DFT results

surface reaction MoO2Br2_ads → MoOBr2_ads + O_ads on Mo(110) with 14.3 × 10¹⁴ cm⁻² of preadsorbed Al, surface cell area 1.12 nm² by r²SCAN+rVV10//rev-vdW-DF2 (remark: the same calculation in rev-vdW-DF2 missed its lab check on clean surfaces' barriers; the barrier may be far too high, as the top wasn't joined to the reactant; no saddle, as the path falls straight to the products) => energy of the proposed path's top relative to the gas-phase reactant -3.99 eV
reaction AlH3(N(CH3)3)* → AlH3* + N(CH3)3* on Al-terminated γ-TiAl(110) precovered with 3.7 N(CH3)2 per nm², surface cell area 1.37 nm² by rev-vdW-DF2 (remark: this method missed its lab check on clean surfaces' barriers; the barrier may be far too high, as the path may not begin at the reactant's lowest pose; the layer rearranges into a higher form than its reference, and a lower one may exist; the barrier may be far too high, as the top wasn't joined to the reactant; no saddle, as the path falls straight to the products) => energy of the proposed path's top relative to the gas-phase reactant -0.74 eV
O3* → O2* + O* on Cp-precovered Ru(10-15) (1.8 Cp/nm²), surface cell area 1.69 nm² by rev-vdW-DF2 (remark: this method missed its lab check on clean surfaces' barriers; the layer rearranges into a higher form than its reference, and a lower one may exist; no saddle, as the path falls straight to the products; a reactant or product has no intact minimum) => energy of the proposed path's top relative to the gas-phase reactant -3.90 eV
the reaction BH2OC(CH3)(CHC(CH3)(O))* → BHOC(CH3)(CHC(CH3)(O))* + H* on Ir(100) by r²SCAN+rVV10//rev-vdW-DF2 (remark: the same calculation in rev-vdW-DF2 missed its lab check; no saddle was found on the path) => energy of the proposed path's top relative to the gas-phase reactant -2.93 eV
dissociation of adsorbed CoH(PF3)4 into adsorbed CoH(PF3)3 and PF3 on Si-terminated CoSi2(111) with 6.1 preadsorbed Co atoms per nm², surface cell area 1.49 nm² by optB88-vdW//rev-vdW-DF2 (remark: the same calculation in rev-vdW-DF2 missed its lab check on clean surfaces' barriers; the program warned about an electronic state; no saddle, as the path falls straight to the products; further bonds break past the saddle) => energy of the proposed path's top relative to the gas-phase reactant -1.13 eV
dissociation of adsorbed Si3H8 into adsorbed SiH3SiH2 and SiH3 on Si-terminated NiSi2(111) with 8.7 preadsorbed Cl atoms per nm², surface cell area 1.15 nm² by RPBE//rev-vdW-DF2 (remark: the surface itself rearranges; no saddle, and the path may rise further; the top lies below the separated reactants or products) => energy of the proposed path's top relative to the gas-phase reactant 2.94 eV
PF3(ads) → PF2(ads) + F(ads) on Al-terminated Ni2Al3(10-11) by r²SCAN+rVV10//rev-vdW-DF2 (remark: the same calculation in rev-vdW-DF2 missed its lab check; no saddle, as the path falls straight to the products; further bonds break past the saddle; the top lies below the separated reactants or products) => energy of the proposed path's top relative to the gas-phase reactant -1.95 eV
decomposition of adsorbed Al(CH3)2Cl to adsorbed Al(CH3)Cl and CH3 over Al/Co-terminated CoAl(110) with 17.6 preadsorbed cobalt atoms per square nanometer, surface cell area 0.91 nm² by rev-vdW-DF2 (remark: this method missed its lab check on clean surfaces' barriers; no saddle, as the path falls straight to the products; a reactant or product has no intact minimum; further bonds break past the saddle) => energy of the proposed path's top relative to the gas-phase reactant -1.98 eV